rev-vdW-DF2 gives an extra Se atom at an in-layer interstitial site of free-standing ML 2H-WSe₂ at 2% compressive biaxial strain (remark: the same atoms are lower as another defect; not checked against measurements) a binding energy of the free neutral atom to the sheet (positive if bound) of -4.08 eV.

r2SCAN+rVV10 gives one Sn adatom on unsupported puckered single-layer SnSe (remark: not checked against measurements) a binding energy of the free neutral atom to the sheet (positive if bound) of 1.87 eV.

hybrid DFT (HSE06) predicts that a single chlorine atom adsorbed on a suspended InSe monolayer (remark: not checked against measurements) has a binding energy of the free neutral atom to the sheet (positive if bound) of 1.26 eV.

rev-vdW-DF2 gives Bi adatom on freestanding monolayer 1T-SnS₂ (remark: depends on the cell's size; not checked against measurements) a binding energy of the free neutral atom to the sheet (positive if bound) of 1.74 eV.

hybrid DFT (HSE06) gives N interstitial inside the layer of free-standing monolayer 2H-WS₂ (remark: the same atoms are lower as another defect; not checked against measurements) a binding energy of the free neutral atom to the sheet (positive if bound) of 0.69 eV.

rev-vdW-DF2 gives Ti adatom on freestanding monolayer 1T-PtSe₂ (remark: the same atoms are lower as another defect; not checked against measurements) a binding energy of the free neutral atom to the sheet (positive if bound) of 5.45 eV.

r2SCAN+rVV10 predicts that Cl adatom on freestanding monolayer 1T-ZrS₂ (remark: not checked against measurements) has a binding energy of the free neutral atom to the sheet (positive if bound) of 0.93 eV.

r2SCAN+rVV10 predicts that a single gold atom adsorbed on a suspended GaTe monolayer (remark: the same atoms are lower as another defect; not checked against measurements) has a binding energy of the free neutral atom to the sheet (positive if bound) of 1.54 eV.

hybrid DFT (HSE06) gives N interstitial inside the layer of free-standing monolayer 2H-MoSe₂ (remark: the same atoms are lower as another defect; not checked against measurements) a binding energy of the free neutral atom to the sheet (positive if bound) of 1.53 eV.

rev-vdW-DF2 gives an adatom of S on free-standing monolayer MoS2 (2H) under 2% biaxial compression (remark: not checked against measurements) a binding energy of the free neutral atom to the sheet (positive if bound) of 2.10 eV.

r2SCAN+rVV10 gives Y adatom on free-standing monolayer 2H-MoTe₂ (remark: not checked against measurements) a binding energy of the free neutral atom to the sheet (positive if bound) of 2.02 eV.

hybrid DFT (HSE06) predicts that Cu_ad on free-standing ML h-BN (remark: not checked against measurements) has a binding energy of the free neutral atom to the sheet (positive if bound) of 0.04 eV.

hybrid DFT (HSE06) gives interstitial C inside the layer in free-standing monolayer 1T-HfS2 (remark: the same atoms are lower as another defect; not checked against measurements) a binding energy of the free neutral atom to the sheet (positive if bound) of 3.50 eV.

rev-vdW-DF2 gives an adatom of Mo on the Se face of free-standing Janus 2H-MoSSe monolayer (remark: the same atoms are lower as another defect; not checked against measurements) a binding energy of the free neutral atom to the sheet (positive if bound) of 1.04 eV.

r2SCAN+rVV10 gives Cl adatom on free-standing monolayer phosphorene (remark: not checked against measurements) a binding energy of the free neutral atom to the sheet (positive if bound) of 1.66 eV.

r2SCAN+rVV10 predicts that one Au adatom on unsupported puckered single-layer GeSe (remark: not checked against measurements) has a binding energy of the free neutral atom to the sheet (positive if bound) of 2.03 eV.